hybrid DFT (HSE06) predicts that the scandium interstitial in elemental silicon (μ_tot(q = +1) = 2 μB, μ_tot(q = 0) = 3 μB) (remark: the spin is unsure; such barriers missed their lab check, and real ones can be far lower) has a Marcus electron-capture barrier, q = +1 of 0.12 eV.

DD-r²SCAN predicts that a copper atom occupying an indium lattice site in cubic diindium trioxide (In sublattice position coordinated by 6 O atoms, mean separation 2.18 Å, total spin magnetization 2 μB (charge state 0), 1 μB (charge state -1), metastable state of the -1 defect) (remark: such barriers missed their lab check, and real ones can be far lower) has a Marcus electron-capture barrier, q = 0 of 0.03 eV.

hybrid DFT (HSE06) predicts that a carbon atom occupying a silicon lattice site in low quartz (silicon(IV) oxide) (μ_tot(q = +1) = 1 μB, μ_tot(q = 0) = 0 μB) (remark: other motions may carry the capture; one vibration describes it poorly; from an extrapolated curve; such barriers missed their lab check, and real ones can be far lower) has a Marcus electron-capture barrier, q = +1 of 1.96 eV.

DFT (r2SCAN) gives the cobalt interstitial in corundum (aluminum(III) oxide) (μ_tot(q = +2) = 3 μB, μ_tot(q = +1) = 2 μB) (remark: such barriers missed their lab check, and real ones can be far lower) a Marcus electron-capture barrier, q = +2 of 2.35 eV, an E_b,p (classical, CC diagram, q = +1 before capture) of 0.43 eV and a Marcus-theory energy barrier to hole capture, initial charge +1 of 0.41 eV.